Crystal  Space group  Case  Theory  Result
La3ScNi3Pt  Pmm2  -  DFT (r2SCAN)  shear modulus μ 19 GPa; Young's modulus of elasticity 52 GPa
Th$_3$SbN$_3$  C2/m  -  DFT (r2SCAN)  shear modulus μ 48 GPa; Young's modulus of elasticity 125 GPa
Sc$_2$Hf$_4$Re$_9$Al$_3$  R$\bar{3}$m  -  DFT (r2SCAN)  bulk elastic modulus 220 GPa
Na$_2$CaAl$_2$SiO$_4$(PO$_4$)$_2$  I4$_1$/acd  metal: Na, role: anode  DFT (r2SCAN)  V$_{avg}$ (vs. Na, lower cutoff 0.05 V) 0.63 V; specific capacity for sodium down to 0.05 V 804 mAh/g; relative volume change upon reaction with sodium down to 0.05 V 141 %
Mg$_2$HfTiO$_6$  R3  -  r²SCAN+U  ΔH$_f$ -3.37 eV atom⁻¹
La3Bi9O16(NO3)4  Pmm2  -  hybrid DFT (HSE06)  ΔH$_f$ -1.35 eV atom⁻¹
Hf6Sn2C5  R-3m  -  r²SCAN+rVV10  mean atomic volume 14.8 Å³ per atom
MgCd$_3$S$_4$  Pm$\bar{3}$m  -  r²SCAN+rVV10  volumetric mass density 5.21 g/cm^3; energy relative to competing phases 49 meV/atom; E$_{coh}$ 3.23 eV atom⁻¹
Rb2MgAuAs  Cmcm  -  hybrid DFT (HSE06)  computed E$_g$ 0.39 eV
BaPt$_4$  R$\bar{3}$m  -  revTPSS  net magnetization 0.00 μB per atom
Hf$_4$Tl$_3$C$_2$  P$\bar{6}$m2  -  DFT (r2SCAN)  bulk elastic modulus 120 GPa
ScMn2Co2Ni2SnSb2  I-4m2  -  DFT (r2SCAN)  volumetric mass density 7.76 g/cm^3; energy relative to competing phases 100 meV/atom; E$_{coh}$ 4.12 eV atom⁻¹; total density of states (TDOS) at E$_F$ 0.32 per eV per atom
Ga$_3$AlN$_4$  Cm  -  DFT (r2SCAN)  net magnetization 0.00 μB per atom
La5Y3O12  P1  (310) surface  DFT (r2SCAN)  surface energy γ 1.04 J m-2
BeZnAsI  P21/m  (001) surface  r²SCAN+rVV10  electron affinity E$_{ea}$ calculated with a semilocal XC functional 3.51 eV; ionization potential (semilocal DFT) 5.28 eV
In$_5$RhTe$_3$O$_{18}$  C2  -  G0W0@r²SCAN (with r²SCAN's spin-orbit coupling added)  computed min. direct gap (G0W0, incl. SOC) 2.20 eV; computed G0W0+SOC direct–fundamental gap difference 0.08 eV